At the DFT-r2SCAN level, CuC2N3 (Cmcm) (remark: doubtful) shows a hole effective mass (harmonic mean over directions) of 1.007 m_0.